transition-state theory on HSE06-D3(BJ)//r2SCAN+rVV10 run on SiO₂(101) (α-cristobalite, 4.9 single silanols/nm²), reaction O-La(C5H5)2* + H2O → O-La(C5H5)(OH)* + CpH (co-reactant's ligand exchange; following O-H* + LaCp3 → O-La(C5H5)2* + CpH; the grafted La is bonded to two O and two OH of the surface), 1.63 nm² cell (remark: r2SCAN+rVV10 missed its lab check on barriers; a lower path may exist) finished: log10 reaction rate (s⁻¹ per free site, from the gas, 1 Torr, 100 °C) = -0.3, log10 reaction rate (s⁻¹ per free site, from the gas, 1 Torr, 200 °C) = 0.4, log10 reaction rate (s⁻¹ per free site, from the gas, 1 Torr, 300 °C) = 0.9, log10 reaction rate (s⁻¹ per free site, from the gas, 1 Torr, 400 °C) = 1.3, common logarithm of the rate coefficient in s⁻¹ for reaction from the adsorbed state at T = 100 °C = 0.8, common logarithm of the rate coefficient in s⁻¹ for reaction from the adsorbed state at T = 200 °C = 3.5
transition-state theory on r2SCAN+rVV10 run on Ge(111), with one H on each top Ge atom, etch step (*Ge)SiBr3 + H2O(g) → *GeH + SiBr3(OH)(g) (H2O breaking the last Si-Ge back bond), 1.25 nm² cell (remark: this method missed its lab check on barriers) finished: log10 reaction rate (s⁻¹ per free site, from gas, 1 Torr, 25 °C) = -22.0, log10 reaction rate (s⁻¹ per free site, from gas, 1 Torr, 250 °C) = -11.8, log10 reaction rate (s⁻¹ per free site, from gas, 1 Torr, 600 °C) = -6.2, common logarithm of the rate coefficient in s⁻¹ for crossing the barrier from the adsorbed state at 25 °C = -17.0, common logarithm of the rate coefficient in s⁻¹ for crossing the barrier from the adsorbed state at 250 °C = -5.6